r2SCAN meta-GGA run on stannite Cu₂ZnGeTe₄ finished: volume per atom = 27.2 A^3/atom
r2SCAN meta-GGA run on lutetium orthoniobate (P2/c, no. 13) finished: volume per atom = 11.8 A^3/atom
r2SCAN+rVV10 run on Ti₂NbV₂Fe (C2/m, no. 12), -3% biaxial strain in the (100) plane finished: volume per atom = 14.4 A^3/atom
HSE06 hybrid DFT run on Sc3Ag2Zn (P4/mmm) finished: volume per atom = 19.8 A^3/atom